| crystal | space group | case | method | remark | result |
|---|---|---|---|---|---|
| TaTiW2Mo2 | I4/mmm | - | r2SCAN | - | density 13.63 g/cm³; mean distance to the nearest neighbour 2.733 Å; lattice constant a 4.490 Å; lattice constant c 19.05 Å; mean distance from W to its 8 nearest neighbours 2.743 Å; mean distance from Ti to its 8 nearest neighbours 2.740 Å |
| dititanium trisulfide | P-31c | neutral vacancy on the Ti sublattice (site 2 of 3), 40-atom simulation cell | GFN1-xTB (tight binding) | - | density of states within about 0.4 eV of the Fermi level 2.289 states/eV per atom |
| Ga7AlN6P2 | P3m1 | - | r2SCAN | - | density of states within about 0.4 eV of the Fermi level 0.043 states/eV per atom |
| AlGa3O4 | C2 | - | AK13 | doubtful | hole mass (harmonic mean over directions) 0.800 m_e |
| ScAsTe | P4/nmm | Ge-for-As substitution, 1 out of 8 | HSE06 | - | density of states within about 0.4 eV of the Fermi level 0.246 states/eV per atom |
| Sr6TaO8 | Fm-3m | Na substituting for Sr, 1 in 12 | HSE06 | - | density of states within about 0.4 eV of the Fermi level 0.143 states/eV per atom |
| 2H-gallium monophosphide | - | Sn-for-Ga substitution, 1 out of 18 | PBEsol | - | substitution energy 1.72 eV |
| Co4Rh2Ni5 | P1 | - | MACE-MPA-0 (machine-learned potential) | - | volume 11.7 Å³ per atom |
| α-TiCr2 | - | La-for-Ti substitution, 1 out of 8 | HSE06 | - | density of states within about 0.4 eV of the Fermi level 0.540 states/eV per atom |
| Hf2Al5Ga | C222 | - | HSE06 | - | density of states within about 0.4 eV of the Fermi level 0.254 states/eV per atom |
| Pb3CdS2Se2 | R-3m | - | PBEsol | - | bulk modulus 62 GPa |
| SrLaCuTe3 | P21/m | - | PET-OMat-S (machine-learned potential) | - | lowest optical phonon at the zone centre (negative if imaginary) 22.08 cm⁻¹ |